Sc-rich APB in CsCl-structure ScAl, boundary plane (2 1 0), APB vector 1/2[1 -1 1]
functional: r2SCAN meta-GGA
remark: not checked against measurements
areal energy of the APB, μ_Al equal to the energy per atom of elemental Al: 0.852 J m⁻²

the a fault with a vector of about [0.7 -0.7 0.5], which began as the antiphase boundary on (1 1 0) with displacement vector 1/2[1 -1 1] in CsCl-type NiAl
functional: r2SCAN meta-GGA
remark: not checked against measurements; it slid to another displacement vector as it relaxed
excess energy per unit area of the APB: 0.548 J m⁻²

antiphase boundary on (1 0 0) with displacement vector 1/3[0 0 1] in C11b WSi2
functional: RPBE
remark: not checked against measurements
excess energy per unit area of the APB: 2.092 J m⁻²

fault with a rigid-body translation of about [0.59 -0.59 0.59] originating from a 1/2[1 -1 1] antiphase domain boundary on (1 2 1) in CsCl-structure RuAl
functional: GGA-PBEsol
remark: not checked against measurements; it slid to another displacement vector as it relaxed
excess energy per unit area of the APB: 0.927 J m⁻²

antiphase boundary on (0 0 1) with displacement vector 1/2[1 0 0] in fluorite PtAl2
functional: RPBE
remark: not checked against measurements
excess energy per unit area of the APB: 0.458 J m⁻²

fault with a rigid-body translation of about [0.28 -0.32 0.39] originating from a 1/2[1 -1 1] antiphase domain boundary on (2 3 1) in CsCl-structure IrAl
functional: RPBE
remark: not checked against measurements; it slid to another displacement vector as it relaxed
excess energy per unit area of the APB: 0.762 J m⁻²

Lu-rich antiphase boundary on (1 0 1) with displacement vector 1/2[1 -1 0] in L12 Al3Lu
functional: r2SCAN meta-GGA
remark: not checked against measurements
areal energy of the APB, μ_Al equal to the energy per atom of elemental Al: 0.980 J m⁻²

antiphase boundary on (0 1 1) with displacement vector 1/2[1 0 0] in fluorite AuAl2
functional: r2SCAN meta-GGA
remark: not checked against measurements
excess energy per unit area of the APB: 0.685 J m⁻²

Li-rich antiphase boundary on (1 0 1) with displacement vector 1/2[1 -1 0] in L12 Al3Li
functional: RPBE
remark: not checked against measurements
areal energy of the APB, μ_Al equal to the energy per atom of elemental Al: 0.133 J m⁻²

a fault with a vector of about [0.58 -0.66 0.5], which began as the Rh-rich antiphase boundary on (2 1 0) with displacement vector 1/2[1 -1 1] in CsCl-type RhAl
functional: GGA-PBEsol
remark: not checked against measurements; it slid to another displacement vector as it relaxed
areal energy of the APB, μ_Al equal to the energy per atom of elemental Al: 2.681 J m⁻²

the antiphase boundary on (0 0 1) with displacement vector 1/2[1 -1 0] in L12 Al3Sc
functional: RPBE
remark: not checked against measurements
excess energy per unit area of the APB: 0.285 J m⁻²

Os-rich APB in CsCl-structure OsAl, boundary plane (2 1 0), APB vector 1/2[1 -1 1]
functional: r2SCAN meta-GGA
remark: not checked against measurements
areal energy of the APB, μ_Al equal to the energy per atom of elemental Al: 1.145 J m⁻²